| compound | space group | functional | result |
|---|---|---|---|
| intermetallic Pt₅NiCu₄ | P4/mmm | GGA-PBEsol | elastic tensor component C13 201.1 GPa; elastic tensor component C33 255.7 GPa; elastic tensor component C44 105.6 GPa; largest local magnetic moment (spin contribution) 0.812 μ_B; Voigt-Reuss-Hill Poisson ratio ν_VRH 0.352; longitudinal sound velocity v_l (polycrystalline) 4.526 km/s |
| intermetallic Ni₂CuAl | I4/mmm | GGA-PBEsol | elastic tensor component C13 170.3 GPa; elastic tensor component C33 220.9 GPa; elastic tensor component C44 134.8 GPa; Voigt-Reuss-Hill Poisson ratio ν_VRH 0.315; longitudinal sound velocity v_l (polycrystalline) 6.175 km/s; speed of sound (shear waves, polycrystal) 3.212 km/s |
| Zn₃S₂Te | P3m1 | GGA-PBEsol | elastic tensor component C13 38.44 GPa; elastic tensor component C33 124.3 GPa; elastic tensor component C44 24.84 GPa; Voigt-Reuss-Hill Poisson ratio ν_VRH 0.302 |
| intermetallic SrNiAl₂ | R3m | GGA-PBEsol | elastic tensor component C13 27.08 GPa; elastic tensor component C33 81.75 GPa; elastic tensor component C44 23.06 GPa; Voigt-Reuss-Hill Poisson ratio ν_VRH 0.257; longitudinal sound velocity v_l (polycrystalline) 5.218 km/s; speed of sound (shear waves, polycrystal) 2.986 km/s |
| manganese zinc gallium carbide Mn₄ZnGaC₂ | P6̄m2 | GGA-PBEsol | elastic tensor component C13 119.5 GPa; elastic tensor component C33 306.0 GPa; elastic tensor component C44 103.6 GPa; largest local magnetic moment (spin contribution) 1.858 μ_B; Voigt-Reuss-Hill Poisson ratio ν_VRH 0.271; longitudinal sound velocity v_l (polycrystalline) 6.498 km/s |
| vanadium palladium sulfide VPdS₂ | P6̄m2 | GGA-PBEsol | elastic tensor component C13 74.88 GPa; elastic tensor component C33 504.7 GPa; elastic tensor component C44 33.95 GPa; Voigt-Reuss-Hill Poisson ratio ν_VRH 0.298; longitudinal sound velocity v_l (polycrystalline) 5.917 km/s; speed of sound (shear waves, polycrystal) 3.171 km/s |
| intermetallic Zr₄FeCu₃ | P4/mmm | GGA-PBEsol | elastic tensor component C13 122.5 GPa; elastic tensor component C33 165.9 GPa; elastic tensor component C44 36.58 GPa; largest local magnetic moment (spin contribution) 0.860 μ_B; Voigt-Reuss-Hill Poisson ratio ν_VRH 0.394; longitudinal sound velocity v_l (polycrystalline) 4.789 km/s |
| radium zirconium oxide Ra₂ZrO₄ | I4/mmm | GGA-PBEsol | elastic tensor component C13 64.84 GPa; elastic tensor component C33 175.1 GPa; elastic tensor component C44 35.02 GPa; Voigt-Reuss-Hill Poisson ratio ν_VRH 0.296; longitudinal sound velocity v_l (polycrystalline) 4.636 km/s; speed of sound (shear waves, polycrystal) 2.493 km/s |
| scandium indium gallium nitride ScIn₃GaN₅ | R3m | GGA-PBEsol | elastic tensor component C13 88.49 GPa; elastic tensor component C33 265.2 GPa; elastic tensor component C44 42.21 GPa; Voigt-Reuss-Hill Poisson ratio ν_VRH 0.335; longitudinal sound velocity v_l (polycrystalline) 5.952 km/s; speed of sound (shear waves, polycrystal) 2.967 km/s |
| WMoSe₃Te | P3̄m1 | rev-vdW-DF2 | elastic tensor component C13 11.88 GPa; elastic tensor component C33 50.26 GPa; elastic tensor component C44 17.24 GPa; Voigt-Reuss-Hill Poisson ratio ν_VRH 0.204 |
| KAlC₂O₆ | R3̄ | GGA-PBEsol | elastic tensor component C13 37.75 GPa; elastic tensor component C33 59.57 GPa; elastic tensor component C44 20.73 GPa; Voigt-Reuss-Hill Poisson ratio ν_VRH 0.258 |
| Cu2HgSiS4 | I-42m | GGA-PBEsol | elastic tensor component C13 71.31 GPa; elastic tensor component C33 105.4 GPa; elastic tensor component C44 39.68 GPa; Voigt-Reuss-Hill Poisson ratio ν_VRH 0.340; longitudinal sound velocity v_l (polycrystalline) 4.845 km/s; speed of sound (shear waves, polycrystal) 2.384 km/s |